Relaxed structures from a DFT study of these cases:
- a regular As-As bond with added NH near the interface of Al2O3 on As-terminated GaAs(001)
- a regular As-As bond near the interface of Al2O3 on As-terminated GaAs(001)

They can include metastable forms and reference structures, such as a clean host or a free molecule. Learned potentials proposed many of the starting structures, and made any amorphous part.

A periodic cell (Al56As56Ga48H5NO78, charge -2), relaxed in r2SCAN:
244
Lattice="11.3358 0 0 0 11.3358 0 -0.0883 -0.3394 31.3893" pbc="T T T"
As 9.582 3.456 0.209
As 3.639 3.565 0.277
As 1.164 6.583 0.306
As 7.526 7.319 0.327
As 0.866 0.412 0.397
H 0.095 5.526 0.526
As 10.312 10.034 0.558
As 4.847 10.159 0.733
As 6.556 0.602 0.925
Ga 8.555 5.327 1.483
Ga 11.183 2.521 1.72
Ga 2.722 5.299 1.724
Ga 5.376 2.702 1.764
Ga 0.043 8.093 1.845
Ga 5.892 8.195 1.895
Ga 2.755 11.032 1.903
Ga 8.571 10.955 2.09
As 7.062 3.984 3.048
As 4.246 6.758 3.086
As 1.34 3.876 3.194
As 9.849 6.711 3.164
As 4.129 1.183 3.297
As 9.932 1.154 3.341
As 1.444 9.507 3.283
As 7.144 9.555 3.466
Ga 5.651 5.345 4.546
Ga 8.415 2.587 4.62
Ga 11.281 5.315 4.602
Ga 2.728 2.556 4.72
Ga 2.874 8.09 4.654
Ga 0.008 10.982 4.684
Ga 5.611 11.056 4.688
Ga 8.547 8.072 4.755
As 4.234 3.964 6.035
As 1.406 6.699 6.036
As 1.383 1.074 6.11
As 7.055 1.131 6.058
As 9.865 3.942 6.06
As 7.036 6.702 6.078
As 4.225 9.579 6.062
As 9.939 9.563 6.095
Ga 5.631 2.536 7.477
Ga 11.281 2.502 7.492
Ga 2.822 5.332 7.506
Ga 8.468 5.327 7.515
Ga 0.024 8.141 7.484
Ga 5.652 8.174 7.489
Ga 2.815 10.99 7.513
Ga 8.484 11.01 7.477
As 4.242 1.093 8.885
As 9.89 1.08 8.909
As 1.391 3.902 8.897
As 7.054 3.914 8.907
As 4.229 6.775 8.904
As 9.909 6.758 8.883
As 1.404 9.559 8.903
As 7.074 9.589 8.894
Ga 2.817 2.483 10.332
Ga 8.473 2.504 10.334
Ga -0.018 5.345 10.318
Ga 5.666 5.365 10.319
Ga 8.5 8.168 10.329
Ga -0.026 10.965 10.324
Ga 5.657 11.019 10.327
Ga 2.808 8.17 10.359
As 1.409 1.021 11.715
As 7.095 1.074 11.745
As 4.234 3.96 11.686
As 9.866 3.965 11.714
As 7.097 6.754 11.746
As 4.24 9.598 11.723
As 1.402 6.724 11.751
As 9.898 9.564 11.762
Ga 11.277 2.476 13.029
Ga 5.702 2.597 13.08
Ga 5.609 8.129 13.142
Ga 2.89 5.37 13.207
Ga -0.032 8.114 13.191
Ga 2.833 10.967 13.219
Ga 8.495 10.987 13.222
Ga 8.489 5.361 13.256
As 4.274 1.22 14.443
As 1.399 3.81 14.412
As 9.938 1.135 14.52
As 7.049 3.931 14.643
As 4.133 6.928 14.614
As 1.381 9.493 14.6
As 7.016 9.534 14.574
As 9.941 6.75 14.715
Ga 5.715 -0.14 15.846
Ga 5.465 5.373 15.907
Ga 2.818 2.516 15.965
Ga 8.532 2.487 16.044
Ga 0.01 5.078 15.951
Ga 0.058 11.029 15.953
Ga 8.524 8.28 16.128
Ga 2.231 8.57 16.767
As 2.078 6.01 17.121
As 9.4 10.305 17.105
As 3.788 10.408 17.164
As 1.833 0.727 17.389
As 3.853 4.256 17.402
As 7.028 1.115 17.5
As 10.147 3.605 17.467
As 7.054 6.689 17.463
H 5.895 2.194 17.625
H 0.234 8.349 17.948
N 1.032 8.948 18.147
H 1.47 5.883 18.534
Al 8.702 5.207 18.551
Al 9.993 9.877 19.342
Al 4.26 10.317 19.494
O 9.736 6.095 19.664
Al 6.388 7.407 19.669
O 10.691 8.379 20.01
O 5.077 8.757 19.975
Al 1.173 9.044 20.001
O 5.351 0.321 20.12
O 8.192 4.319 20.115
O 8.36 10.136 20.128
O 2.288 7.445 20.217
O 2.623 10.386 20.171
Al 7.245 0.133 20.323
O 2.738 1.991 20.253
O -0.001 10.714 20.343
Al 1.487 0.546 20.373
O 5.487 3.261 20.43
O 5.14 6.265 20.425
O 8.248 1.595 20.564
Al 4.446 1.815 20.562
O 0.278 1.964 20.613
O 0.362 4.614 20.613
Al 1.573 5.895 20.692
Al 3.96 7.569 20.664
Al 7.249 3.069 20.8
O 2.858 4.652 20.786
O 7.696 7.735 20.788
Al 1.549 3.259 20.907
Al 9.896 4.739 20.877
Al 9.519 7.408 20.901
Al 4.6 4.714 21.117
Al 9.996 1.632 21.246
Al 7.851 9.237 21.847
O 1.065 9.054 21.937
O 9.7 3.249 22.042
O 9.69 6.027 22.13
O 7.172 10.915 22.138
O 9.543 8.868 22.214
Al 10.93 10.054 22.213
O 1.797 0.605 22.258
O 4.408 1.705 22.341
O 10.116 0.351 22.441
O 1.35 6.367 22.434
O 3.787 7.734 22.401
O 7.012 2.928 22.59
O 4.849 4.548 22.848
Al 2.05 7.965 22.843
O 1.504 3.441 22.865
Al 3.417 0.381 22.993
O 4.171 10.244 23.044
O 6.682 8.508 23.179
Al 4.942 8.78 23.264
Al 5.447 2.629 23.434
Al 8.582 3.054 23.395
Al 1.381 1.792 23.508
Al 1.338 5.075 23.616
Al 7.491 0.224 23.756
Al 9.529 5.934 23.84
O 11.183 10.245 24.08
O 8.65 1.531 24.192
Al 10.053 0.345 24.364
O 6.008 0.956 24.379
O 8.526 4.496 24.375
O 2.757 1.136 24.481
O -0.02 1.7 24.499
O 8.741 7.351 24.473
Al 4.602 5.067 24.584
O 11.118 5.4 24.55
O 2.747 5.565 24.586
O 2.055 8.464 24.552
O 8.638 10.412 24.554
Al 6.744 7.65 24.817
O 4.962 3.334 24.95
O 4.917 8.195 24.936
O 6.308 5.916 25.038
Al 9.126 8.881 25.291
Al 0.771 9.475 25.295
Al 3.455 8.984 25.741
Al 7.541 4.888 25.843
Al 5.59 0.356 25.993
O 4.24 10.568 25.975
Al 2.838 0.513 26.154
Al -0.031 1.938 26.244
O 10.735 8.741 26.25
Al 10.84 5.055 26.317
O 7.583 8.513 26.256
O 1.892 10.302 26.313
Al 2.695 6.011 26.356
O 10.315 0.497 26.498
O 4.14 5.051 26.49
O 9.058 5.594 26.645
Al 4.739 3.395 26.722
O 10.653 3.427 26.73
O 4.437 1.51 26.825
O 1.653 1.796 26.828
O 6.966 0.053 26.93
O 3.108 7.677 26.926
O 6.577 3.841 26.969
O 1.078 5.609 26.962
Al 7.739 8.389 27.977
Al 11.128 8.726 28.057
Al 10.31 0.367 28.26
O 3.82 3.169 28.407
Al 8.877 5.606 28.419
O 7.468 6.721 28.505
Al 6.927 0.136 28.642
Al 1.593 2.317 28.559
O 9.427 8.631 28.6
Al 4.424 1.409 28.726
Al 6.812 3.564 28.741
O 1.012 7.623 28.666
Al 2.934 7.709 28.724
O 0.195 10.382 28.655
O 11.116 1.833 28.826
O 8.486 3.983 28.934
O 10.537 5.446 28.91
Al 1.018 5.729 28.882
O 5.121 -0.235 29.003
O 6.233 1.922 28.992
O 2.886 5.9 29.046
O 8.789 0.031 29.112
O 2.629 0.915 29.084
O 1.081 3.883 29.2
O 7.115 9.524 29.211
O 4.838 7.787 29.266
Al 10.54 3.567 29.387
O 5.669 4.872 29.399
O 2.926 9.428 29.362
Al 3.901 4.5 29.607
Al 1.741 10.752 29.567
Al 6.12 6.577 29.729
Al 4.743 9.542 29.724
Al 8.809 9.743 29.935
H 6.854 0.417 30.859

A periodic cell (Al56As56Ga48H5NO78, charge -1, net moment 1 μB), relaxed in r2SCAN:
244
Lattice="11.3358 0 0 0 11.3358 0 -0.0883 -0.3394 31.3893" pbc="T T T"
As 9.62 3.49 0.052
As 3.623 3.547 0.273
As 1.112 6.557 0.266
As 7.53 7.324 0.314
As 0.865 0.42 0.376
H 0.045 5.502 0.508
As 10.317 10.043 0.559
As 4.843 10.174 0.738
As 6.551 0.61 0.915
Ga 8.568 5.303 1.404
Ga 11.154 2.545 1.628
Ga 2.694 5.3 1.688
Ga 5.366 2.699 1.756
Ga 0.027 8.093 1.814
Ga 5.886 8.202 1.875
Ga 2.741 11.044 1.888
Ga 8.562 10.967 2.073
As 7.056 4.001 3.002
As 4.22 6.771 3.043
As 9.827 6.709 3.123
As 1.303 3.885 3.15
As 4.108 1.193 3.286
As 9.917 1.192 3.288
As 1.425 9.514 3.254
As 7.131 9.567 3.446
Ga 5.631 5.362 4.494
Ga 8.394 2.604 4.576
Ga 11.259 5.327 4.561
Ga 2.856 8.102 4.617
Ga 11.316 11.007 4.63
Ga 2.694 2.58 4.68
Ga 8.533 8.077 4.717
Ga 5.593 11.066 4.662
As 7.031 1.155 6.022
As 4.202 3.993 5.991
As 9.834 3.962 6.023
As 1.378 6.72 5.998
As 7.004 6.721 6.036
As 4.201 9.591 6.031
As 1.341 1.102 6.067
As 9.915 9.588 6.051
Ga 5.596 2.564 7.422
Ga 0 8.169 7.434
Ga 2.779 11.019 7.446
Ga 8.456 11.031 7.432
Ga 11.24 2.525 7.456
Ga 8.43 5.344 7.464
Ga 2.79 5.361 7.463
Ga 5.625 8.186 7.455
As 4.189 1.129 8.822
As 9.869 6.785 8.824
As 9.843 1.108 8.88
As 1.348 3.94 8.858
As 7.01 3.941 8.863
As 4.196 6.792 8.881
As 1.381 9.595 8.85
As 7.038 9.618 8.855
Ga 5.601 11.063 10.249
Ga 2.774 2.519 10.274
Ga 8.406 2.529 10.294
Ga 5.622 5.369 10.293
Ga 11.262 5.381 10.266
Ga 2.789 8.223 10.305
Ga 8.469 8.187 10.269
Ga 11.284 10.994 10.261
As 1.365 1.07 11.66
As 6.987 1.117 11.699
As 4.203 3.943 11.678
As 9.798 4.003 11.666
As 1.345 6.802 11.677
As 7.053 6.783 11.698
As 9.874 9.59 11.688
As 4.205 9.667 11.689
Ga 11.213 2.509 12.958
Ga 2.791 5.394 13.06
Ga 5.661 8.261 13.072
Ga 8.409 10.993 13.065
Ga 5.597 2.553 13.161
Ga 8.414 5.381 13.216
Ga 11.274 8.181 13.155
Ga 2.795 11.057 13.166
As 1.328 3.894 14.307
As 9.771 1.164 14.364
As 4.23 6.852 14.433
As 7.06 9.6 14.544
As 4.2 1.158 14.608
As 9.869 6.791 14.64
As 1.37 9.606 14.551
As 6.97 3.961 14.65
Ga 11.231 5.122 15.839
Ga 11.223 11.144 15.751
Ga 2.767 2.718 15.9
Ga 8.438 2.467 16.005
Ga 5.471 5.426 16.009
Ga 2.894 8.257 15.959
Ga 5.656 11.042 15.984
Ga 8.506 8.28 16.119
As 1.886 6.154 16.97
As 1.011 1.477 17.127
As 9.562 10.184 17.17
As 4.569 9.34 17.283
As 10.097 3.616 17.365
As 3.68 4.452 17.411
As 7.027 1.066 17.527
As 7.091 6.686 17.52
H 5.906 2.131 17.676
H 1.554 10.773 18.09
N 1.638 0.386 18.442
H 1.389 6.38 18.381
Al 8.712 5.193 18.585
Al 10.068 9.826 19.439
Al 4.269 10.187 19.487
O 9.762 6.074 19.691
Al 6.393 7.415 19.74
O 10.924 8.295 19.955
O 5.323 0.263 20.079
O 8.221 4.283 20.13
O 8.415 10.106 20.122
O 2.65 10.153 20.248
Al 7.262 0.094 20.295
Al 1.485 0.55 20.302
O 2.749 2.015 20.308
O 2.252 7.435 20.263
O 5.155 8.742 20.264
O 5.49 3.222 20.42
O 5.128 6.235 20.441
Al 1.223 9.023 20.443
O 0.055 10.596 20.513
O 8.263 1.562 20.578
Al 4.451 1.763 20.569
O 0.253 1.947 20.626
O 0.368 4.599 20.624
Al 7.255 3.034 20.805
O 2.853 4.659 20.828
Al 1.562 5.874 20.807
Al 3.956 7.542 20.752
O 7.779 7.703 20.794
Al 9.904 4.723 20.925
Al 9.615 7.392 20.915
Al 1.546 3.234 20.952
Al 4.601 4.675 21.123
Al 9.993 1.631 21.301
Al 7.883 9.203 21.851
O 9.698 3.245 22.079
O 7.206 10.885 22.127
O 9.753 6.024 22.172
O 9.617 8.878 22.156
O 1.063 8.988 22.216
O 1.777 0.581 22.259
O 4.428 1.638 22.346
Al 10.955 10.107 22.375
O 10.133 0.386 22.53
O 1.322 6.323 22.529
O 3.769 7.649 22.494
O 7.014 2.884 22.59
O 4.858 4.501 22.847
O 1.488 3.409 22.898
Al 3.394 0.346 23.002
Al 2.079 7.857 23.055
O 4.119 10.193 23.077
O 6.705 8.486 23.173
Al 4.96 8.763 23.257
Al 5.451 2.573 23.44
Al 8.569 3.036 23.42
Al 1.345 1.752 23.545
Al 1.319 5.013 23.708
Al 7.518 0.199 23.752
Al 9.551 5.907 23.892
O 11.214 10.312 24.196
O 8.633 1.531 24.252
O 6.022 0.912 24.377
O 8.505 4.485 24.372
Al 10.051 0.39 24.518
O 2.742 1.101 24.49
O 8.772 7.36 24.467
O -0.028 1.781 24.601
Al 4.614 5.034 24.575
O 2.768 5.574 24.592
O 8.662 10.396 24.573
O 11.108 5.333 24.656
O 2.067 8.439 24.711
Al 6.759 7.638 24.819
O 4.959 3.298 24.945
O 4.957 8.205 24.946
O 6.3 5.904 25.02
Al 9.134 8.867 25.331
Al 0.791 9.501 25.402
Al 7.512 4.867 25.835
Al 3.52 8.968 25.795
Al 5.615 0.339 26.003
O 4.252 10.566 26
Al 2.854 0.524 26.178
O 7.589 8.497 26.265
O 10.736 8.73 26.295
Al -0.008 1.974 26.37
Al 2.745 6.016 26.374
O 1.892 10.35 26.409
O 10.31 0.514 26.515
O 4.162 5.023 26.489
Al 10.832 5.1 26.479
O 9.001 5.598 26.614
Al 4.739 3.368 26.718
O 4.465 1.502 26.837
O 1.711 1.861 26.825
O 6.993 0.039 26.939
O 10.634 3.449 26.977
O 6.565 3.813 26.961
O 1.146 5.6 26.966
O 3.19 7.662 26.973
Al 7.721 8.393 27.99
Al 11.123 8.679 28.104
Al 10.336 0.317 28.281
O 3.771 3.142 28.424
Al 8.842 5.644 28.39
O 7.431 6.728 28.498
Al 1.723 2.349 28.57
O 9.415 8.594 28.626
Al 6.948 0.125 28.652
Al 4.448 1.386 28.739
Al 6.819 3.56 28.733
O 10.557 5.503 28.679
O 1.048 7.614 28.677
O 0.193 10.333 28.675
O 11.211 1.763 28.765
Al 2.967 7.701 28.759
O 8.488 4.01 28.88
Al 1.054 5.733 28.897
O 5.146 -0.247 29.002
O 6.242 1.92 28.994
O 8.808 0.01 29.121
O 2.667 0.884 29.077
Al 10.554 3.529 29.076
O 2.917 5.892 29.081
O 1.077 3.891 29.152
O 7.116 9.526 29.227
O 4.847 7.785 29.298
O 5.672 4.853 29.397
O 2.943 9.421 29.38
Al 3.912 4.483 29.626
Al 1.752 10.74 29.555
Al 6.111 6.564 29.742
Al 4.756 9.542 29.741
Al 8.806 9.722 29.958
H 6.837 0.439 30.849

A periodic cell (Al56As56Ga48H5NO78, charge +1, net moment 1 μB), relaxed in r2SCAN:
244
Lattice="11.3358 0 0 0 11.3358 0 -0.0883 -0.3394 31.3893" pbc="T T T"
As 10.124 4.014 0.2
As 3.59 3.558 0.283
As 1.201 6.638 0.28
As 7.497 7.34 0.343
As 0.846 0.408 0.385
H 11.23 5.169 0.376
As 10.299 10.031 0.577
As 4.812 10.162 0.742
As 6.515 0.589 0.933
Ga 8.473 5.415 1.56
Ga 11.263 2.485 1.724
Ga 2.693 5.314 1.706
Ga 5.317 2.681 1.755
Ga 0.028 8.082 1.822
Ga 5.849 8.209 1.898
Ga 2.724 11.035 1.903
Ga 8.532 10.94 2.081
As 7.019 3.973 3.015
As 4.204 6.775 3.073
As 1.332 3.896 3.204
As 9.833 6.737 3.182
As 4.088 1.184 3.302
As 9.877 1.192 3.283
As 1.408 9.51 3.269
As 7.105 9.562 3.468
Ga 5.617 5.37 4.511
Ga 8.379 2.609 4.596
Ga 11.246 5.316 4.596
Ga 2.837 8.106 4.638
Ga 11.306 11.01 4.629
Ga 2.708 2.576 4.719
Ga 5.573 11.067 4.675
Ga 8.516 8.099 4.753
As 7.014 1.156 6.028
As 4.207 3.993 6.013
As 9.815 3.958 6.043
As 1.363 6.721 6.011
As 4.178 9.597 6.045
As 1.328 1.098 6.075
As 6.995 6.719 6.051
As 9.901 9.608 6.064
Ga 5.591 2.563 7.437
Ga 11.313 8.167 7.435
Ga 8.432 11.037 7.437
Ga 11.221 2.509 7.456
Ga 8.413 5.344 7.483
Ga 2.775 5.357 7.464
Ga 5.605 8.19 7.451
Ga 2.76 11.018 7.467
As 4.19 1.125 8.838
As 1.333 3.923 8.844
As 9.854 6.786 8.835
As 9.816 1.107 8.882
As 6.993 3.94 8.88
As 4.176 6.797 8.868
As 1.343 9.594 8.856
As 7.017 9.617 8.852
Ga 11.242 5.344 10.245
Ga 2.761 2.519 10.26
Ga 8.391 2.524 10.296
Ga 5.602 5.391 10.276
Ga 2.758 8.215 10.279
Ga 8.443 8.195 10.262
Ga 11.229 10.979 10.262
Ga 5.603 11.057 10.265
As 1.332 1.066 11.622
As 1.32 6.773 11.64
As 7.014 1.098 11.73
As 4.176 3.972 11.656
As 9.775 3.992 11.669
As 7.033 6.792 11.688
As 9.813 9.594 11.715
As 4.165 9.658 11.665
Ga 11.178 2.465 12.929
Ga 5.632 8.277 13.028
Ga 5.616 2.598 13.079
Ga 2.768 5.415 13.05
Ga 11.204 8.107 13.084
Ga 2.707 11.017 13.106
Ga 8.388 5.383 13.199
Ga 8.422 11.009 13.188
As 1.224 3.929 14.275
As 4.271 6.837 14.434
As 9.886 1.146 14.482
As 4.163 1.173 14.46
As 1.313 9.49 14.457
As 6.981 3.935 14.626
As 9.826 6.781 14.638
As 6.947 9.592 14.581
Ga 2.974 2.954 15.559
Ga 11.211 10.906 15.832
Ga 5.612 -0.15 15.934
Ga 11.144 5.104 15.891
Ga 2.845 8.178 15.873
Ga 8.47 2.486 16.023
Ga 5.502 5.386 15.995
Ga 8.436 8.264 16.099
As 1.863 6.118 16.942
As 9.296 10.24 17.132
As 3.775 10.073 17.2
As 10.106 3.584 17.438
As 3.64 4.394 17.369
As 6.978 1.142 17.49
As 7.047 6.676 17.51
H 5.875 2.244 17.615
As 1.55 -0.141 17.714
H 0.747 8.9 17.683
H 1.449 6.395 18.364
N 0.886 9.59 18.417
Al 8.702 5.178 18.589
Al 10.239 9.803 19.307
Al 4.323 10.233 19.579
O 9.736 6.074 19.682
Al 6.429 7.366 19.754
O 5.421 0.261 20.097
O 8.204 4.285 20.129
O 10.867 8.278 20.055
O 5.131 8.696 20.068
O 8.521 10.105 20.134
O 2.299 7.436 20.206
Al 1.244 9.072 20.223
O 2.775 1.964 20.261
O 2.733 10.378 20.341
Al 7.361 0.061 20.358
O 5.503 3.207 20.419
O 5.167 6.208 20.447
Al 1.533 0.538 20.503
O 8.304 1.56 20.549
O 0.048 10.698 20.544
Al 4.487 1.74 20.585
O 0.312 1.953 20.629
O 0.392 4.618 20.608
Al 3.981 7.508 20.712
Al 7.275 3.013 20.802
O 2.879 4.66 20.794
Al 1.58 5.9 20.794
O 7.77 7.712 20.816
Al 1.577 3.252 20.931
Al 9.917 4.719 20.909
Al 9.606 7.393 20.937
Al 4.626 4.655 21.139
Al 10.039 1.599 21.286
Al 7.933 9.202 21.882
O 9.724 3.227 22.051
O 1.127 9.043 22.079
O 7.246 10.877 22.149
O 9.756 6.005 22.163
O 9.627 8.845 22.247
O 1.809 0.629 22.339
Al 10.971 10.083 22.329
O 4.444 1.637 22.355
O 3.812 7.686 22.443
O 10.137 0.382 22.545
O 1.367 6.362 22.509
O 7.041 2.854 22.584
O 1.529 3.443 22.89
O 4.878 4.481 22.855
Al 2.102 7.936 22.97
Al 3.431 0.352 23.05
O 4.157 10.198 23.104
O 6.722 8.486 23.189
Al 4.982 8.758 23.287
Al 8.606 3.017 23.404
Al 5.486 2.56 23.451
Al 1.405 1.814 23.598
Al 1.352 5.053 23.688
Al 7.552 0.196 23.779
Al 9.557 5.896 23.876
O 11.253 10.302 24.165
O 8.663 1.531 24.27
O 6.043 0.901 24.385
O 8.528 4.466 24.361
Al 10.09 0.378 24.484
O 2.797 1.135 24.532
O 8.769 7.327 24.487
O 0.004 1.792 24.607
Al 4.636 5.022 24.582
O 11.128 5.341 24.632
O 2.802 5.562 24.592
O 8.691 10.392 24.59
O 2.095 8.447 24.657
Al 6.779 7.62 24.829
O 5.008 3.292 24.958
O 6.313 5.886 25.025
O 4.967 8.181 24.961
Al 9.152 8.852 25.32
Al 0.814 9.486 25.373
Al 7.529 4.842 25.818
Al 3.525 8.961 25.79
Al 5.637 0.327 26.011
O 4.274 10.554 26.017
Al 2.878 0.504 26.2
O 7.609 8.483 26.274
O 10.762 8.716 26.28
Al 0.015 1.955 26.368
Al 10.848 5.099 26.434
Al 2.763 6.006 26.362
O 1.916 10.321 26.4
O 10.339 0.504 26.521
O 4.172 5.002 26.508
O 9.014 5.557 26.621
Al 4.763 3.354 26.725
O 7.016 0.034 26.948
O 4.493 1.492 26.858
O 1.724 1.832 26.853
O 1.155 5.595 26.949
O 10.665 3.447 26.971
O 6.596 3.805 26.978
O 3.185 7.653 26.969
Al 7.749 8.373 27.994
Al 11.146 8.676 28.085
Al 10.349 0.313 28.281
O 3.779 3.122 28.447
Al 8.856 5.606 28.391
O 7.466 6.707 28.528
Al 1.764 2.345 28.584
O 9.443 8.594 28.623
Al 6.966 0.104 28.657
Al 6.849 3.539 28.736
O 10.57 5.486 28.683
O 1.055 7.598 28.68
O 0.209 10.33 28.682
Al 4.473 1.371 28.751
O 11.199 1.769 28.792
Al 2.973 7.688 28.758
Al 10.582 3.53 28.947
O 8.541 3.952 28.921
Al 1.067 5.721 28.861
O 5.167 -0.263 29.016
O 6.268 1.906 29.024
O 8.825 0.02 29.145
O 2.686 0.871 29.105
O 1.091 3.886 29.129
O 2.923 5.88 29.088
O 7.146 9.511 29.233
O 4.861 7.772 29.297
O 5.697 4.831 29.413
O 2.95 9.409 29.382
Al 3.927 4.475 29.63
Al 1.764 10.729 29.554
Al 6.12 6.549 29.744
Al 4.759 9.526 29.739
Al 8.835 9.719 29.946
H 6.806 0.411 30.867

A periodic cell (Al56As56Ga48H5NO78, charge +1, net moment 1 μB), relaxed in r2SCAN:
244
Lattice="11.3358 0 0 0 11.3358 0 -0.0883 -0.3394 31.3893" pbc="T T T"
As 9.622 3.488 0.056
As 3.617 3.53 0.286
As 1.107 6.546 0.268
As 7.539 7.332 0.319
As 0.866 0.425 0.378
H 0.043 5.494 0.533
As 10.323 10.047 0.567
As 4.846 10.181 0.744
As 6.556 0.614 0.915
Ga 8.575 5.311 1.398
Ga 11.162 2.549 1.626
Ga 2.7 5.302 1.684
Ga 5.373 2.7 1.756
Ga 0.033 8.1 1.807
Ga 5.892 8.212 1.875
Ga 2.745 11.054 1.886
Ga 8.566 10.974 2.07
As 7.06 4.012 2.995
As 4.223 6.78 3.035
As 1.307 3.894 3.148
As 9.832 6.719 3.12
As 1.428 9.523 3.249
As 4.111 1.201 3.287
As 9.919 1.201 3.283
As 7.134 9.579 3.445
Ga 11.263 5.34 4.548
Ga 5.635 5.375 4.477
Ga 8.398 2.618 4.557
Ga 2.861 8.114 4.601
Ga 11.318 11.019 4.614
Ga 5.595 11.078 4.649
Ga 2.696 2.593 4.67
Ga 8.539 8.089 4.705
As 7.033 1.173 6.008
As 4.205 4.012 5.981
As 9.836 3.976 6.009
As 1.381 6.737 5.985
As 7.005 6.737 6.026
As 4.2 9.607 6.02
As 9.915 9.606 6.042
As 1.336 1.119 6.058
Ga 11.237 2.546 7.435
Ga 5.6 2.585 7.396
Ga 2.794 5.384 7.439
Ga 8.435 5.36 7.437
Ga 0.005 8.188 7.408
Ga 5.627 8.208 7.428
Ga 2.776 11.038 7.419
Ga 8.455 11.054 7.405
As 4.186 1.154 8.796
As 1.347 3.968 8.84
As 7.013 3.963 8.846
As 9.873 6.805 8.801
As 1.379 9.617 8.834
As 7.035 9.646 8.835
As 9.834 1.134 8.867
As 4.196 6.82 8.865
Ga 2.778 2.551 10.232
Ga 11.265 5.409 10.236
Ga 8.47 8.211 10.221
Ga 11.276 11.017 10.222
Ga 5.591 11.09 10.208
Ga 8.4 2.554 10.274
Ga 5.632 5.403 10.251
Ga 2.79 8.253 10.275
As 1.362 1.102 11.619
As 4.207 3.984 11.644
As 9.799 4.037 11.647
As 6.957 1.145 11.679
As 1.345 6.84 11.662
As 7.054 6.824 11.668
As 9.866 9.61 11.66
As 4.202 9.703 11.673
Ga 11.218 2.531 12.908
Ga 2.811 5.441 13.012
Ga 5.665 8.302 13.032
Ga 8.377 11 13.001
Ga 5.588 2.608 13.126
Ga 11.27 8.216 13.123
Ga 2.781 11.101 13.115
Ga 8.415 5.428 13.163
As 9.74 1.177 14.276
As 1.351 3.928 14.251
As 4.265 6.882 14.418
As 7.069 9.606 14.54
As 1.358 9.671 14.532
As 4.152 1.218 14.588
As 6.978 4.015 14.607
As 9.865 6.829 14.618
Ga 11.121 11.157 15.698
Ga 11.275 5.177 15.752
Ga 5.751 -0.153 15.887
Ga 8.422 2.472 15.897
Ga 2.798 2.853 15.887
Ga 2.859 8.246 15.882
Ga 5.493 5.443 15.994
Ga 8.543 8.31 16.123
As 1.882 6.203 16.959
As 0.891 1.598 17.05
As 10.182 3.571 17.227
As 4.262 9.763 17.17
As 9.527 10.235 17.217
As 3.688 4.529 17.436
As 7.012 1.2 17.485
H 5.892 2.275 17.52
As 7.147 6.658 17.515
H 0.737 11.011 18.188
H 1.361 6.477 18.346
N 1.245 0.526 18.433
Al 8.782 5.129 18.618
Al 10.036 9.804 19.494
Al 4.293 10.17 19.553
O 9.8 6.027 19.715
Al 6.435 7.336 19.772
O 10.923 8.274 19.944
O 5.362 0.229 20.116
O 8.279 4.204 20.109
O 5.13 8.662 20.127
O 8.373 10.059 20.146
O 2.609 10.2 20.141
Al 1.461 0.555 20.33
O 2.762 1.968 20.268
O 2.268 7.406 20.257
O 5.514 3.193 20.429
Al 1.225 9.006 20.431
Al 7.265 0.042 20.46
O 5.169 6.185 20.468
O 0.049 10.578 20.524
O 8.268 1.511 20.61
Al 4.466 1.743 20.595
O 0.398 4.571 20.638
O 0.257 1.95 20.692
Al 7.279 2.997 20.829
O 2.885 4.629 20.846
Al 1.589 5.844 20.842
Al 3.973 7.475 20.755
O 7.802 7.651 20.827
Al 9.646 7.354 20.942
Al 1.575 3.209 20.997
Al 9.941 4.684 20.977
Al 4.631 4.634 21.169
Al 10.001 1.604 21.357
Al 7.901 9.132 21.929
O 9.695 3.219 22.114
O 9.77 5.993 22.198
O 9.649 8.844 22.158
O 1.1 8.972 22.201
O 7.234 10.826 22.21
O 1.801 0.569 22.259
O 4.426 1.64 22.36
Al 10.982 10.08 22.409
O 1.339 6.299 22.548
O 3.787 7.632 22.487
O 10.141 0.344 22.556
O 7.027 2.855 22.608
O 1.516 3.39 22.922
O 4.882 4.475 22.88
O 4.187 10.186 22.907
Al 3.418 0.321 23.016
Al 2.096 7.835 23.07
O 6.697 8.432 23.186
Al 4.958 8.75 23.287
Al 5.462 2.553 23.472
Al 8.572 3.008 23.466
Al 1.362 1.726 23.571
Al 7.538 0.164 23.834
Al 1.331 4.996 23.751
Al 9.556 5.881 23.93
O 11.256 10.292 24.212
O 8.651 1.498 24.285
O 6.027 0.895 24.39
O 8.499 4.466 24.394
O 2.751 1.051 24.5
O 8.776 7.345 24.473
Al 10.078 0.357 24.563
O -0.015 1.76 24.617
Al 4.621 5.01 24.616
O 2.784 5.568 24.614
O 8.693 10.352 24.605
O 11.116 5.315 24.68
O 2.088 8.438 24.711
Al 6.751 7.611 24.853
O 4.952 3.268 24.971
O 6.298 5.883 25.046
O 4.949 8.202 24.965
Al 9.139 8.824 25.38
Al 0.805 9.475 25.436
Al 3.51 8.957 25.842
Al 7.512 4.847 25.866
Al 5.615 0.327 26.023
O 4.263 10.553 25.953
Al 2.865 0.502 26.201
O 7.585 8.465 26.288
O 10.749 8.701 26.316
Al 0 1.954 26.396
Al 2.758 5.993 26.41
O 1.929 10.303 26.441
O 10.331 0.477 26.519
O 4.173 4.999 26.511
Al 10.837 5.088 26.52
O 8.999 5.59 26.624
Al 4.74 3.342 26.749
O 1.723 1.838 26.831
O 7.006 0.018 26.934
O 4.463 1.473 26.855
O 10.627 3.428 26.98
O 6.567 3.784 26.98
O 1.16 5.574 26.98
O 3.196 7.641 26.998
Al 7.716 8.365 28.017
Al 11.126 8.648 28.136
Al 10.343 0.285 28.291
O 3.774 3.118 28.44
Al 8.842 5.627 28.403
O 7.426 6.699 28.512
Al 1.734 2.329 28.582
O 9.413 8.567 28.641
Al 6.954 0.1 28.652
O 10.564 5.486 28.659
O 1.056 7.587 28.697
O 0.2 10.306 28.687
Al 4.452 1.361 28.761
O 11.216 1.739 28.75
Al 6.827 3.534 28.754
Al 2.972 7.677 28.789
O 8.497 3.989 28.884
Al 1.061 5.708 28.918
O 5.149 -0.277 28.989
O 6.246 1.893 29.003
O 8.811 -0.015 29.123
O 2.672 0.861 29.088
Al 10.553 3.502 29.077
O 2.924 5.865 29.092
O 1.073 3.866 29.161
O 7.114 9.508 29.24
O 4.849 7.762 29.318
O 5.679 4.825 29.42
O 2.948 9.4 29.398
Al 3.918 4.459 29.645
Al 1.757 10.718 29.57
Al 6.111 6.539 29.762
Al 4.764 9.522 29.752
Al 8.805 9.701 29.974
H 6.834 0.445 30.848
